First-principles data

HSE gives a pair made of a Hf dopant on an Al site and an Al monovacancy (Hf_Al–V_Al) in sapphire (aluminum oxide) (charge 0, spin 1, about C1 symmetry, nucleus: Al with 6 O at 1.83 to 1.96 Å, 1.88 Å from the atom with the most spin) (remark: the isotropic part lacks core polarization) a principal ²⁷Al hyperfine coupling of smallest magnitude of -8.38 MHz, a principal ²⁷Al hyperfine coupling of second-largest magnitude of -10.4 MHz and a principal ²⁷Al hyperfine coupling of largest magnitude of -10.5 MHz.

HSE gives a pair made of a Ga dopant on an Al site and a Zn dopant on an Al site (Ga_Al–Zn_Al) in wurtzite aluminum nitride (P63mc, hexagonal) (charge 0, spin 1/2, about Cs symmetry, nucleus: Al with 4 N at 1.87 to 1.90 Å, 1.9 Å from the atom with the most spin, mean of 2 alike) (remark: the isotropic part lacks core polarization) a principal ²⁷Al hyperfine coupling of smallest magnitude of -21.4 MHz, a principal ²⁷Al hyperfine coupling of second-largest magnitude of -24.3 MHz and a principal ²⁷Al hyperfine coupling of largest magnitude of -24.9 MHz.